DFT results

compound & system & method & remark & energy of the heaped or upright form less the flat-lying form [eV] \\
\hline
a 2-atom W cluster on monolayer 1T-PtSe2 & unreacted with the surface & GGA-PBEsol & the same calculation in r2SCAN+rVV10 missed its lab check; rests on an intact structure that is metastable against reacting with the surface; the flat form isn't level & 0.45 \\
Zn_5 cluster on monolayer WSe2 & unreacted with the surface & r2SCAN+rVV10 & this method missed its lab check; a larger cell may hold a lower, longer shape & -0.01 \\
3-atom bismuth cluster on the (111) surface of silicon, each top Si atom capped by one H & unreacted with the surface & rev-vdW-DF2 & the same calculation in r2SCAN+rVV10 missed its lab check & 0.04 \\
1T-HfS2-monolayer-supported Ru3 cluster & unreacted with the surface & r2SCAN+rVV10 & this method missed its lab check; a much lower form may have been missed; rests on an intact structure that is metastable against reacting with the surface; the heaped form may be barely stable, or a saddle & 4.65 \\
5-atom Ni nucleus on a Cu(100) substrate & unreacted with the surface & RPBE & the same calculation in r2SCAN+rVV10 missed its lab check & 0.00 \\
6-atom Au nucleus on an Al(111) substrate & unreacted with the surface & r2SCAN+rVV10 & this method missed its lab check; a larger cell may hold a lower, longer shape & 0.41 \\
Ta_4/α-Al2O3(0001) (clean surface) & unreacted with the surface & r2SCAN+rVV10 & this method missed its lab check; the flat form isn't level & 0.61 \\
W_6/α-MoO3(010) (clean surface) & unreacted with the surface & rev-vdW-DF2 & the same calculation in r2SCAN+rVV10 missed its lab check; an atom lies within the surface; rests on an intact structure that is metastable against reacting with the surface; the flat form may be barely stable, or a saddle; the flat form isn't level & -1.08 \\
Mo_4 cluster on α-cristobalite SiO2(101) functionalized with F at 4.9 per nm² & unreacted with the surface & r2SCAN+rVV10 & this method missed its lab check; rests on an intact structure that is metastable against reacting with the surface; the flat form isn't level & -0.49 \\
4-atom Mo cluster on the bare AlN(10-10) surface & unreacted with the surface & HSE06+D3(BJ)//r2SCAN+rVV10 & the same calculation in r2SCAN+rVV10 missed its lab check; the program warned about an electronic state; the flat form isn't level & 0.92 \\
4-atom Ag cluster on the bare GaN(10-10) surface & unreacted with the surface & rev-vdW-DF2 & the same calculation in r2SCAN+rVV10 missed its lab check & 0.31 \\
6-atom Mo nucleus on a Ta(110) substrate & unreacted with the surface & GGA-PBEsol & the same calculation in r2SCAN+rVV10 missed its lab check & 1.60 \\